First-principles data

formula, case, theory, remark, result
tetragonal (P42/nmc) ZrO2 with Nd on 6.25% of the cation sites and compensating vacancies on 1.56% of the O sites, "clamped to the polar phase's (001) plane at -2% biaxial strain, in its own lowest orientation, one quasi-random Zr30Nd2O63 cell", r²SCAN+rVV10, this method missed its lab check, "mean static permittivity (at fixed strain) 38.6; static permittivity normal to the film (at fixed strain, with its fourfold axis along the film's normal) 22.2; lowest principal static permittivity (at fixed strain) 22.2; middle principal static permittivity (at fixed strain) 45.7; highest principal static permittivity (at fixed strain) 47.8"
polar Pca2₁ Hf0.5Zr0.5O2 containing Ho on 18.8% of cation sites together with compensating O-site vacancies on 4.69% of O sites, "cell and ions relaxed to zero stress, single Hf13Zr13Ho6O61 SQS cell", r²SCAN+rVV10, the polar phase is strongly distorted; a more distorted form of the stress-free polar phase is lower, mean static permittivity (at fixed strain) 26.9; static permittivity along the long axis a (at fixed strain) 22.4; static permittivity along b (at fixed strain) 24.9; static permittivity along the polar axis c (at fixed strain) 33.3
Tb-doped tetragonal (P42/nmc) ZrO2 with Tb on 12.5% of cation sites and compensating vacancies on 3.12% of O sites, "cell and ions relaxed to zero stress, single Zr28Tb4O62 SQS cell", r²SCAN+rVV10, this method missed its lab check, mean static permittivity (at fixed strain) 35.8; lowest principal static permittivity (at fixed strain) 28.4; middle principal static permittivity (at fixed strain) 35.6; highest principal static permittivity (at fixed strain) 43.3
cation-codoped polar orthorhombic ZrO2 containing Ca (3.12% of cation sites) and W (3.12% of cation sites), "cell and ions relaxed to zero stress, single Zr30CaWO64 SQS cell", r2SCAN meta-GGA, -, mean static permittivity (at fixed strain) 27.0; static permittivity along the long axis a (at fixed strain) 22.4; static permittivity along b (at fixed strain) 29.1; static permittivity along the polar axis c (at fixed strain) 29.4
"calcium and niobium co-doped HfO2, monoclinic P21/c polymorph, 6.25% and 12.5% of cation sites respectively", "cell and ions relaxed to zero stress, single Hf26Nb4Ca2O64 SQS cell", r2SCAN meta-GGA, -, mean static permittivity (at fixed strain) 19.2; lowest principal static permittivity (at fixed strain) 15.5; middle principal static permittivity (at fixed strain) 20.1; highest principal static permittivity (at fixed strain) 21.9
"barium and niobium co-doped tetragonal-phase HfO2 (P42/nmc), at 6.25% and 12.5% of cation sites, respectively", "cell and ions relaxed to zero stress, single Hf26Nb4Ba2O64 SQS cell", DFT-LDA, "the same calculation in r2SCAN+rVV10 missed its lab check; the tetragonal cell is distorted, and is tetragonal only on average; the cell is held, and may deform if free", mean static permittivity (at fixed strain) 31.1; lowest principal static permittivity (at fixed strain) 19.4; middle principal static permittivity (at fixed strain) 32.4; highest principal static permittivity (at fixed strain) 41.4